{"compound": "Au3 Ba2 Ge4 Pd1", "space_group": "P-4m2", "method": "r²SCAN", "nearest neighbours (Au–Ge) [Å]": 2.61, "nearest neighbours (Pd–Ge) [Å]": 2.61, "nearest neighbours (Ba–Pd) [Å]": 3.49}
{"compound": "Ga1 Li2 Na1 Sb2", "space_group": "Pmc21", "method": "r²SCAN", "nearest neighbours (Li–Sb) [Å]": 2.73, "nearest neighbours (Ga–Sb) [Å]": 2.75, "nearest neighbours (Na–Sb) [Å]": 3.07}
{"compound": "Ca2 La7", "space_group": "P-31m", "method": "r²SCAN", "nearest neighbours (La–La) [Å]": 3.73, "nearest neighbours (Ca–Ca) [Å]": 3.84, "nearest neighbours (Ca–La) [Å]": 3.84}
{"compound": "Ge2 Ir2 U1", "space_group": "P4/nmm", "method": "r²SCAN", "nearest neighbours (Ir–Ge) [Å]": 2.40, "nearest neighbours (U–Ir) [Å]": 3.21}
{"compound": "LaMg3Rh8", "space_group": "R3m", "method": "r²SCAN", "nearest neighbours (Rh–Rh) [Å]": 2.57, "nearest neighbours (Mg–Rh) [Å]": 2.90, "nearest neighbours (La–Rh) [Å]": 3.05}
{"compound": "Cu6 Pd12 Sb1", "space_group": "R-3", "method": "r²SCAN", "nearest neighbours (Pd–Cu) [Å]": 2.65, "nearest neighbours (Pd–Pd) [Å]": 2.65, "nearest neighbours (Pd–Sb) [Å]": 2.76}
{"compound": "Cu2 La1 Y1", "space_group": "Amm2", "method": "r²SCAN", "nearest neighbours (Cu–Cu) [Å]": 2.68, "nearest neighbours (Y–Cu) [Å]": 2.87, "nearest neighbours (La–Cu) [Å]": 2.96}
{"compound": "Ag1 Gd1 Tl1", "space_group": "P-6m2", "method": "r²SCAN", "nearest neighbours (Ag–Tl) [Å]": 2.84, "nearest neighbours (Gd–Ag) [Å]": 3.32}
{"compound": "Mn1 Ru3 Si2", "space_group": "P4/mmm", "method": "r²SCAN", "nearest neighbours (Ru–Si) [Å]": 2.47, "nearest neighbours (Mn–Ru) [Å]": 2.63}
{"compound": "As2 Cu1 La1", "space_group": "P4/nmm", "method": "r²SCAN", "nearest neighbours (Cu–As) [Å]": 2.49, "nearest neighbours (As–As) [Å]": 2.84, "nearest neighbours (La–As) [Å]": 3.10}
{"compound": "CsYGeBr6", "space_group": "P312", "method": "r2SCAN+rVV10", "nearest neighbours (Y–Br) [Å]": 2.79, "nearest neighbours (Ge–Br) [Å]": 2.80, "nearest neighbours (Cs–Br) [Å]": 3.56}
{"compound": "Na3 O8 P2 Tl1", "space_group": "C2/m", "method": "r²SCAN", "nearest neighbours (P–O) [Å]": 1.51, "nearest neighbours (Na–O) [Å]": 2.25, "nearest neighbours (Tl–O) [Å]": 2.25}
{"compound": "C1 N5 O3 Rb1", "space_group": "P21/c", "method": "r²SCAN", "nearest neighbours (N–O) [Å]": 1.23, "nearest neighbours (N–N) [Å]": 1.31, "nearest neighbours (C–N) [Å]": 1.33, "nearest neighbours (Rb–O) [Å]": 2.95}
{"compound": "La2Co2PdP4", "space_group": "P-4m2", "method": "r²SCAN", "nearest neighbours (Co–P) [Å]": 2.29, "nearest neighbours (P–P) [Å]": 2.36, "nearest neighbours (Pd–P) [Å]": 2.45, "nearest neighbours (La–P) [Å]": 3.01}
{"compound": "Al1 Cu3", "space_group": "I4/mmm", "method": "r²SCAN", "nearest neighbours (Cu–Al) [Å]": 2.55, "nearest neighbours (Cu–Cu) [Å]": 2.55}
{"compound": "Ga3 In1 La2 Rh4", "space_group": "P-4m2", "method": "r²SCAN", "nearest neighbours (Rh–Ga) [Å]": 2.48, "nearest neighbours (Rh–In) [Å]": 2.62, "nearest neighbours (La–Rh) [Å]": 3.24}
{"compound": "Na2Cr3Cl8", "space_group": "C2/m", "method": "r2SCAN+U+rVV10", "nearest neighbours (Cr–Cl) [Å]": 2.39, "nearest neighbours (Na–Cl) [Å]": 2.76}
{"compound": "Ga1 Pd7", "space_group": "Fm-3m", "method": "r²SCAN", "nearest neighbours (Pd–Ga) [Å]": 2.75, "nearest neighbours (Pd–Pd) [Å]": 2.75}
{"compound": "Cr1 Nb3 O24 P6", "space_group": "R3", "method": "r2SCAN+U", "nearest neighbours (P–O) [Å]": 1.49, "nearest neighbours (Nb–O) [Å]": 1.94, "nearest neighbours (Cr–O) [Å]": 1.96}
{"compound": "Ti3RhPdIn3", "space_group": "P-6", "method": "r²SCAN", "nearest neighbours (Ti–Rh) [Å]": 2.61, "nearest neighbours (Ti–Pd) [Å]": 2.77, "nearest neighbours (Pd–In) [Å]": 2.81}
{"compound": "Au1 C2 S1 Ti4", "space_group": "P-6m2", "method": "r²SCAN", "nearest neighbours (Ti–C) [Å]": 2.13, "nearest neighbours (Ti–S) [Å]": 2.48, "nearest neighbours (Ti–Au) [Å]": 2.86}
{"compound": "Cd2 Cl5 Cs1", "space_group": "Cmcm", "method": "r2SCAN+rVV10", "nearest neighbours (Cd–Cl) [Å]": 2.56, "nearest neighbours (Cs–Cl) [Å]": 3.35}
{"compound": "Heusler Co2TiAl", "method": "r²SCAN", "nearest neighbours (Co–Al) [Å]": 2.52, "nearest neighbours (Co–Ti) [Å]": 2.52}
{"compound": "C6H2Cl3NO2", "space_group": "P-1", "method": "r2SCAN+rVV10", "nearest neighbours (C–H) [Å]": 1.08, "nearest neighbours (O–N) [Å]": 1.22, "nearest neighbours (C–C) [Å]": 1.38, "nearest neighbours (C–Cl) [Å]": 1.70}